DFT results

## Si(110), with one H on each top Si atom, reaction Si-H* + PCl3 → Si-Cl* + PHCl2, 1.25 nm² cell, gas at 10 Pa
transition-state theory on r²SCAN+rVV10 results
remark: this method missed its lab check on sticking probabilities
log10(r_net / s⁻¹) per site at 150 °C, competing reactions neglected: -19.6
log10(r_net / s⁻¹) per site at 250 °C, competing reactions neglected: -15.8
log10(r_net / s⁻¹) per site at 350 °C, competing reactions neglected: -13.2
log10(r_net / s⁻¹) per site at 450 °C, competing reactions neglected: -11.3

## OH-terminated amorphous Al2O3 (7.2 OH nm⁻²), reaction O-H* + MoO2Cl2 → O-MoO2Cl* + HCl at a full inhibitor layer of butylamine (bound by BuNH2 + OH* → C4H10N* + H2O; 3.6 per nm²), less one molecule per cell,, at a gas pressure of 10 Pa, in a 1.11 nm² simulation cell
transition-state theory on r²SCAN+rVV10 results
remark: not checked against measurements; an unconfirmed saddle; one patch of a glass that a learned potential made; the separated products may be too high; the slab has a lower form; with estimated vibrations
log10(r_net / s⁻¹) per site at 250 °C, competing reactions neglected: 4.1
log10(r_net / s⁻¹) per site at 400 °C, competing reactions neglected: 3.6
log10(r_net / s⁻¹) per site at 550 °C, competing reactions neglected: 2.9

## model SiOCH: methylated a-SiO2, 2.8 Si-CH3 nm⁻², 1.4 OH nm⁻², reaction O-[C4H12NSi]* + Ru(dmpd)2 → O-Ru(dmpd)* + [C4H12NSi]dmpd (Ru(dmpd)2 = bis(2,4-dimethylpentadienyl)ruthenium) at a full inhibitor layer of bis(dimethylamino)dimethylsilane (bound by SiMe2(NMe2)2 + H* → SiC4H12N* + C2H7N; 0.7 per nm²), at a gas pressure of 10 Pa, in a 1.45 nm² simulation cell
transition-state theory on optB88-vdW//r²SCAN+rVV10 results
remark: not checked against measurements; from a constrained structure, not a true saddle; one patch of a glass that a learned potential made; the final products' energy is unknown; the slab may have a lower form; with estimated vibrations
log10(r_net / s⁻¹) per site at 150 °C, competing reactions neglected: -45.3
log10(r_net / s⁻¹) per site at 250 °C, competing reactions neglected: -36.8
log10(r_net / s⁻¹) per site at 350 °C, competing reactions neglected: -31.0

## a-Si3N4 with an areal density of 4.3 per nm² for NH2 and 4.3 per nm² for NH, reaction N-H* + HfCp(NMe2)3 → N-Hf(C5H5)(NMe2)2* + HNMe2 (HfCp(NMe2)3 = (cyclopentadienyl)tris(dimethylamido)hafnium) at a full inhibitor layer of trichloro(propyl)silane (bound by Si(nPr)Cl3 + H* → SiC3H7Cl2* + HCl; 2.6 per nm²), less one molecule per cell,, at a gas pressure of 10 Pa, in a 1.16 nm² simulation cell
transition-state theory on r²SCAN+rVV10 results
remark: not checked against measurements; its edge-sharing tetrahedra may be unusually reactive; one patch of a glass that a learned potential made; the slab has a lower form; with estimated vibrations
log10(r_net / s⁻¹) per site at 150 °C, competing reactions neglected: -20.5
log10(r_net / s⁻¹) per site at 250 °C, competing reactions neglected: -17.9
log10(r_net / s⁻¹) per site at 350 °C, competing reactions neglected: -16.1